First-principles data

Compound  System  Functional  Remark  Result
fluorinated anatase TiO₂(101), with 5.2 terminal F and 5.2 bridging F per nm²  C atom (bonded to H and 2 C; one of 3 alike) of intact adsorbed pyridine, at a coverage of 0.86/nm²  r²SCAN ΔSCF on r²SCAN+rVV10 geometries  its lab check passed, but had no case like this  C 1s binding energy (referenced to the vacuum level of the adsorbate-free surface, calibrated to one measured line) 291.52 eV
amorphous Si₃N₄ surface with 4.3 NH₂ and 4.3 NH groups per nm²  C atom (in C11H20O2; bonded to 3 H and C; one of 6 alike) of reacted 2,2,6,6-tetramethyl-3,5-heptanedione (enol) (inserted into a surface Si-N bond), at a coverage of 0.43/nm²  PBEsol ΔSCF on r²SCAN+rVV10 geometries  its lab check passed, but had no case like this; one small patch, and a learned potential made the glass; the surface is metastable, as it has a lower form; other products may be lower  C 1s binding energy (referenced to the vacuum level of the adsorbate-free surface, calibrated to one measured line) 288.60 eV
(-111) face of monoclinic-phase HfO₂ hydroxylated to 2.3 terminal and 2.3 bridging OH nm⁻² with 2.3 coadsorbed H₂O nm⁻²  C atom (bonded to 3 H and C) of intact adsorbed EtOH, at a coverage of 0.76/nm²  r²SCAN ΔSCF on r²SCAN+rVV10 geometries  its lab check passed, but had no case like this  C 1s binding energy (referenced to the vacuum level of the adsorbate-free surface, calibrated to one measured line) 290.64 eV
bare GaN(10-10)  C atom (in C8H13Pt; bonded to 3 H and C) of reacted Pt(MeCp)Me3 (split into C8H13Pt (on Ga and N) and CH3 (on Ga)), coverage 1.01 per nm²  HSE06 ΔSCF on r²SCAN+rVV10 geometries  its lab check passed, but had no case like this; other products may be lower  C 1s binding energy (referenced to the vacuum level of the adsorbate-free surface, calibrated to one measured line) 290.25 eV
TiN(111), with a full layer of O in the places of the next N, and H on one O in three  C atom (in C2H5Zn; bonded to 2 H, C and Zn) of the adsorbed product of the step O-H* + ZnEt2 → O-ZnEt* + C2H6, coverage 1.08 per nm²  RPBE ΔSCF on r²SCAN+rVV10 geometries  its lab check passed, but had no case like this; an idealized termination; the product may have lower forms; the hole is probably overscreened in this small cell  C 1s core-level binding energy (CLBE, Fermi-level reference, aligned to one measured peak) 284.63 eV
adsorbate-free Cu (111) facet  C atom (bonded to 3 H and N; one of 6 alike) of intact adsorbed Sb(NMe2)3, at a coverage of 1.14/nm²  PBEsol ΔSCF on r²SCAN+rVV10 geometries  its lab check passed, but had no case like this  C 1s core-level binding energy (CLBE, Fermi-level reference, aligned to one measured peak) 284.91 eV
hydroxyl-terminated α-Al₂O₃(0001) at a bridging OH coverage of 15.3 nm⁻²  C atom (in C4H10AlO3; bonded to 2 H, O and C) of the adsorbed product of the step O-AlEt2* + O3 → O-AlEt(CH2CH2-OOOH)* (earlier: AlEt3 monomer binds at O-H and loses Et as C2H6), at a coverage of 0.73/nm²  r²SCAN ΔSCF on r²SCAN+rVV10 geometries  its lab check passed, but had no case like this; the product may have lower forms  C 1s binding energy (referenced to the vacuum level of the adsorbate-free surface, calibrated to one measured line) 290.38 eV
bare β-Ga₂O₃ (010) surface  C atom (bonded to 2 H, O and C) of intact adsorbed EtOH, at a coverage of 0.73/nm²  r²SCAN ΔSCF on r²SCAN+rVV10 geometries  its lab check passed, but had no case like this; the surface is metastable, as it has a lower form  C 1s binding energy (referenced to the vacuum level of the adsorbate-free surface, calibrated to one measured line) 292.63 eV
clean Ge(100)-p(2×2) with buckled dimers  C atom (bonded to 2 F and C, and to Ge of the surface; C-F 1.36 to 1.37 Å, C-C 1.50 Å, C-surface Ge 2.03 Å) of intact adsorbed hexafluorobutadiene, at a coverage of 0.78/nm²  PBEsol ΔSCF on r²SCAN+rVV10 geometries  its lab check passed, but had no case like this  C 1s binding energy (referenced to the vacuum level of the adsorbate-free surface, calibrated to one measured line) 293.38 eV
α-cristobalite-type SiO₂(101) with a surface OCH₃ concentration of 4.9 × 10¹⁸ m⁻²  C atom (in C2H6N; bonded to 3 H and N; one of 2 alike) of reacted SiMe3(NMe2) (split into C3H9Si (on O) and C3H9N (with CH3 from the slab, with no bond to the surface)), at a coverage of 0.61/nm²  PBEsol ΔSCF on r²SCAN+rVV10 geometries  its lab check passed, but had no case like this; other products may be lower  C 1s binding energy (referenced to the vacuum level of the adsorbate-free surface, calibrated to one measured line) 290.11 eV
adsorbate-free Pd (111) facet  C atom (bonded to O and 2 C, and to Pd of the surface; C-O 1.32 Å, C-C 1.46 to 1.51 Å, C-surface Pd 2.19 Å) of intact adsorbed acetylacetone (enol), at a coverage of 0.95/nm²  r²SCAN ΔSCF on r²SCAN+rVV10 geometries  its lab check passed, but had no case like this  C 1s core-level binding energy (CLBE, Fermi-level reference, aligned to one measured peak) 285.52 eV
Ir(111), with a quarter layer of O in fcc hollows (2×2)  C atom (bonded to 3 H and N; one of 4 alike) of intact adsorbed SiH2(NMe2)2, coverage 0.98 per nm²  PBEsol ΔSCF on r²SCAN+rVV10 geometries  its lab check passed, but had no case like this; at best metastable, as a reacted form is lower  C 1s core-level binding energy (CLBE, Fermi-level reference, aligned to one measured peak) 285.20 eV
bare C54-TiSi2(001)  C atom (bonded to 3 H and C; one of 4 alike) of intact adsorbed Hf(NEtMe)4, coverage 0.64 per nm²  r²SCAN ΔSCF on r²SCAN+rVV10 geometries  its lab check passed, but had no case like this; the thin slab distorts; the surface is metastable, as it has a lower form; the hole is probably overscreened in this small cell  C 1s core-level binding energy (CLBE, Fermi-level reference, aligned to one measured peak) 285.56 eV
adsorbate-free (111) surface of CoSi₂ with Si/Co/Si as its top three atomic layers  C atom (bonded to O and Co; one of 7 alike) of intact adsorbed Co2(CO)8, at a coverage of 0.91/nm²  RPBE ΔSCF on r²SCAN+rVV10 geometries  its lab check passed, but had no case like this; at best metastable, as a reacted form is lower  C 1s core-level binding energy (CLBE, Fermi-level reference, aligned to one measured peak) 286.48 eV
hydroxylated wurtzite ZnO(0001), with 5.6 bridging OH per nm²  C atom (in CH3Ga; bonded to 3 H and Ga) of the adsorbed product of the step O-H* + O-GaMe2* → (O)2GaMe* + CH4 (earlier: GaMe3 binds at O-H and loses Me as CH4), coverage 0.92 per nm²  PBEsol ΔSCF on r²SCAN+rVV10 geometries  its lab check passed, but had no case like this; the slab has an unscreened polarization field; the slab's own field lowers the top's lines by roughly 0.2 eV against the substrate's; the product may have lower forms  C 1s binding energy (referenced to the vacuum level of the adsorbate-free surface, calibrated to one measured line) 287.44 eV
bare Cu2O(111)  C atom (in C2F3O2; bonded to 3 F and C) of reacted CF3COOH (split into C2F3O2 (on Cu) and H (on O)), coverage 0.81 per nm²  HSE06 ΔSCF on r²SCAN+rVV10 geometries  its lab check passed, but had no case like this; another termination may be more stable; the surface is metastable, as it has a lower form; includes a rearrangement of the slab; other products may be lower; less sure, as electrons probably drifted into a level that the hole pulls down  C 1s binding energy (referenced to the vacuum level of the adsorbate-free surface, calibrated to one measured line) 297.32 eV
bare zinc-blende ZnS(110)  C atom (bonded to 3 H and Si; one of 3 alike) of intact adsorbed SiMe3(NMe2), coverage 0.82 per nm²  r²SCAN ΔSCF on r²SCAN+rVV10 geometries  its lab check passed, but had no case like this  C 1s binding energy (referenced to the vacuum level of the adsorbate-free surface, calibrated to one measured line) 289.78 eV
(111) surface of platinum with 25% of its fcc hollows occupied by oxygen in a 2×2 superstructure  C atom (in C3H9Si; bonded to 3 H and Si; one of 3 alike) of reacted SiMe3Cl (split into C3H9Si (on O) and Cl (on Pt)), at a coverage of 0.94/nm²  r²SCAN ΔSCF on r²SCAN+rVV10 geometries  its lab check passed, but had no case like this; other products may be lower  C 1s core-level binding energy (CLBE, Fermi-level reference, aligned to one measured peak) 283.17 eV
clean AlN(10-10)  C atom (in C9H17HfN2; bonded to 3 H and N; 2.5 Å above the adsorbate-free surface's top heavy atom; one of 2 alike) of reacted HfCp(NMe2)3 (split into C9H17HfN2 (on Al and N) and C2H6N (on Al)), at a coverage of 0.59/nm²  HSE06 ΔSCF on r²SCAN+rVV10 geometries  its lab check passed, but had no case like this; other products may be lower  C 1s binding energy (referenced to the vacuum level of the adsorbate-free surface, calibrated to one measured line) 290.69 eV
hydroxylated bixbyite In₂O₃(111) surface with 3.4 bridging OH groups per nm²  C atom (in C2H6GaO; bonded to 2 H, C and Ga) of the adsorbed product of the step O-GaEt2* + H2O → O-GaEt(OH)* + C2H6 (earlier: GaEt3 binds at O-H and loses Et as C2H6), at a coverage of 0.56/nm²  PBEsol ΔSCF on r²SCAN+rVV10 geometries  its lab check passed, but had no case like this; the product may have lower forms  C 1s binding energy (referenced to the vacuum level of the adsorbate-free surface, calibrated to one measured line) 288.54 eV
metal-insulator-metal stack of monoclinic (010) ZrO₂ with (001) TiN electrodes and an additional oxygen dose of 5.5 × 10¹⁴ atoms/cm²  added C atom (bonded to 5 Ti at 2.08 to 2.17 Å; in the electrode's outer plane) at C on N's site (in the electrode's outer plane) in a stack  LAK ΔSCF on r²SCAN geometries  atoms' shifts narrowly missed their lab check; one small model of the interface; the oxide's binding energies are probably too high  C 1s XPS peak position in binding energy (E_F = 0, calibrated to one measured peak) 281.70 eV
adsorbate-free Ta (110) facet  C atom (bonded to 3 H and C) of intact adsorbed EtOH, at a coverage of 0.81/nm²  r²SCAN ΔSCF on r²SCAN+rVV10 geometries  at best metastable, as a reacted form is lower  C 1s core-level binding energy (CLBE, Fermi-level reference, aligned to one measured peak) 285.53 eV
amorphous InGaZnO4 with 6.9 OH per nm²  C atom (bonded to N and 3 C; C-N 1.52 Å, C-C 1.53 Å) of intact adsorbed SiH2(NHtBu)2, coverage 0.43 per nm²  r²SCAN ΔSCF on r²SCAN+rVV10 geometries  its lab check passed, but had no case like this; one small patch, and a learned potential made the glass; the surface is metastable, as it has a lower form; a bond of the surface opens  C 1s binding energy (referenced to the vacuum level of the adsorbate-free surface, calibrated to one measured line) 290.96 eV
adsorbate-free Ru (0001) facet  C atom (bonded to H and 2 C, and to Ru of the surface) of intact adsorbed 2,2,6,6-tetramethyl-3,5-heptanedione (enol), at a coverage of 0.63/nm²  PBEsol ΔSCF on r²SCAN+rVV10 geometries  its lab check passed, but had no case like this  C 1s core-level binding energy (CLBE, Fermi-level reference, aligned to one measured peak) 284.33 eV
clean GaAs(110)  C atom (in C6H14N; bonded to H, N and 2 C; one of 2 alike) of the adsorbed product of the step SiH3(NiPr2) → SiH3* + NiPr2*, at a coverage of 0.74/nm²  PBEsol ΔSCF on r²SCAN+rVV10 geometries  its lab check passed, but had no case like this; the product may have lower forms  C 1s binding energy (referenced to the vacuum level of the adsorbate-free surface, calibrated to one measured line) 289.85 eV
hydroxyl-terminated hexagonal La₂O₃(0001) with a surface OH density of 10.0 nm⁻²  C atom (in C2H5Al; bonded to 2 H, C and Al) of the adsorbed product of the step O-H* + O-AlEt2* → (O)2AlEt* + C2H6 (earlier: AlEt3 monomer binds at O-H and loses Et as C2H6), at a coverage of 0.83/nm²  PBEsol ΔSCF on r²SCAN+rVV10 geometries  its lab check passed, but had no case like this; one of several forms of this termination; the surface is metastable, as it has a lower form; the product may have lower forms; a little less sure, as it converged slowly  C 1s binding energy (referenced to the vacuum level of the adsorbate-free surface, calibrated to one measured line) 287.38 eV
bare MgO(100)  C atom (bonded to 3 H and N; one of 8 alike) of intact adsorbed Sn(NMe2)4, coverage 0.71 per nm²  r²SCAN ΔSCF on r²SCAN+rVV10 geometries  its lab check passed, but had no case like this  C 1s binding energy (referenced to the vacuum level of the adsorbate-free surface, calibrated to one measured line) 290.18 eV
adsorbate-free Co (0001) facet  C atom (bonded to H, 2 C and Ru; C-C 1.42 Å, C-Ru 2.20 Å; one of 6 alike) of intact adsorbed (benzene)(1,3-cyclohexadiene)ruthenium, at a coverage of 1.19/nm²  RPBE ΔSCF on r²SCAN+rVV10 geometries  its lab check passed, but had no case like this; partly dissociated, with a bond stretched by over 18%; a charge-transfer final state, so the main line may lie higher  C 1s core-level binding energy (CLBE, Fermi-level reference, aligned to one measured peak) 285.01 eV